DFT results

GaSiPN4 (R-3), (11-20) surface by r²SCAN -> surface energy γ 2.05 J/m2
BeAl2Se4 (I-4), (121) surface by r2SCAN+rVV10 -> surface energy γ 0.77 J/m2
tetragonal ZnGa2GeN4 (1 0 2) surface (I-4) by r²SCAN -> surface energy γ 1.98 J/m2
orthorhombic Ni3ZnAlGe5 (1 0 1) surface (Immm), no spin by r²SCAN -> surface energy γ 0.94 J/m2
hexagonal Li3Zn2Sn4 (10-10) surface (P63/mmc) by r²SCAN (remark: perhaps lowered by a distortion) -> surface energy γ 0.42 J/m2
gamma-Bi2MoO6 (1 4 0) surface by r²SCAN (remark: perhaps lowered by a distortion) -> surface energy γ 0.53 J/m2
SrSnO3 (Cmcm), (130) surface by r²SCAN -> surface energy γ 0.88 J/m2
cubic ScGe3 (1 1 1) surface (Pm-3m) by r²SCAN -> surface energy γ 0.43 J/m2